With SCAN, we obtain for ZrNbAl4 (space group P6/mmm) a formation energy from the elements of -0.35 eV per atom. Calculations on Co4Ga3Ge (space group P4/mmm) with DFT-r2SCAN yield a formation energy from the elements of -0.13 eV per atom. With DFT (LDA), we obtain for ZrAg2In (space group F-43m) a formation energy from the elements of -0.15 eV per atom. Calculations on CaSb2TiO6 (space group R3) with DFT-r2SCAN yield a formation energy from the elements of -2.30 eV per atom. Calculations on ordered Ga0.375Al0.625As0.5P0.5 (space group R3m) with r2SCAN-L (remark: doubtful: it includes the strain energy of another functional's geometry) yield a formation energy from the elements of -0.59 eV per atom. Calculations on ordered CsK0.5Rb0.5PtC2 (space group Cm) with LAK (remark: doubtful: it includes the strain energy of another functional's geometry) yield a formation energy from the elements of -0.31 eV per atom. Calculations on ordered Cd0.8Hg0.2Se0.4Te0.6 (space group Imm2) with PET-OMat-S (machine-learned potential) yield a formation energy from the elements of -0.45 eV per atom. Calculations on WTa3 (space group Cmmm) with PET-MAD-S 1.6 (machine-learned potential) yield a formation energy from the elements of -0.03 eV per atom. Calculations on half-Heusler TiNiSi with DFT-PBEsol yield a formation energy from the elements of -0.82 eV per atom. Calculations on Pb4CdSe2Te3 (space group R3m) with r2SCAN-L yield a formation energy from the elements of -0.54 eV per atom. Calculations on ordered MgS0.5Se0.25Te0.25 (space group R3m) with SCAN (remark: doubtful: it includes the strain energy of another functional's geometry) yield a formation energy from the elements of -1.40 eV per atom. With DFT-HSE06, we obtain for Sr2AlFeO6 (space group Fm-3m) (remark: not the ground state) a formation energy from the elements of -2.33 eV per atom. With DFT-HSE06, we obtain for As3BN4 (space group P-43m) a formation energy from the elements of 1.03 eV per atom. With DFT-HSE06, we obtain for Au2HgSiTe4 (space group I-42m) a formation energy from the elements of -0.13 eV per atom. Calculations on Ni2TaAl3 (space group Cmmm) with DFT-PBEsol yield a formation energy from the elements of -0.37 eV per atom. With r2SCAN+rVV10, we obtain for ordered GaBr2I0.5Cl0.5 (space group Cm) a formation energy from the elements of -1.07 eV per atom. Calculations on InAl3P2Sb2 (space group R3m) with DFT-r2SCAN yield a formation energy from the elements of -0.38 eV per atom. Calculations on Mn2PtNi9 (space group P-3m1) with DFT-PBEsol yield a formation energy from the elements of -0.06 eV per atom. With DFT (LDA), we obtain for ordered AlAs0.6Sb0.4 (space group Imm2) (remark: doubtful: it includes the strain energy of another functional's geometry) a formation energy from the elements of -0.32 eV per atom. With DFT-r2SCAN, we obtain for ordered MgSiP0.5SbAs0.5 (space group C2) a formation energy from the elements of -0.26 eV per atom. Calculations on CaTi2O4 (space group Cmcm) with TPSS (remark: doubtful: it includes the strain energy of another functional's geometry) yield a formation energy from the elements of -3.04 eV per atom. With DFT-r2SCAN, we obtain for Al5P4Sb (space group R3m) a formation energy from the elements of -0.59 eV per atom. With PET-MAD-S 1.6 (machine-learned potential), we obtain for MgAgCl3 (space group P-31m) a formation energy from the elements of -1.53 eV per atom. Calculations on NaMnSe2 (space group I-4m2) with DFT-PBEsol yield a formation energy from the elements of -0.53 eV per atom. Calculations on RbAlSe2 (space group I4/mcm) with DFT-PBEsol yield a formation energy from the elements of -1.09 eV per atom. Calculations on BaCdB2O5 (space group C2) with DFT-r2SCAN yield a formation energy from the elements of -2.51 eV per atom. With DFT-HSE06, we obtain for CaIrSn (space group P4/nmm) a formation energy from the elements of -0.62 eV per atom. With DFT (LDA), we obtain for ordered Sr0.5Ca0.5Br (space group R-3m) a formation energy from the elements of -1.72 eV per atom. Calculations on Ga2Al3S8 (space group C2/m) with DFT-PBEsol yield a formation energy from the elements of -0.86 eV per atom. Calculations on Ti4NiAu (space group P4/mmm) with DFT-PBEsol yield a formation energy from the elements of -0.34 eV per atom. Calculations on GaB2N2P (space group I-4m2) with SevenNet-0 (machine-learned potential) (remark: doubtful: it relaxed to a cell whose proportions differ from the given one's by over 8%) yield a formation energy from the elements of -0.29 eV per atom. Calculations on Pb3ZnS3Se (space group P3m1) with LDA+SOC (remark: doubtful: it includes the strain energy of another functional's geometry) yield a formation energy from the elements of -0.37 eV per atom.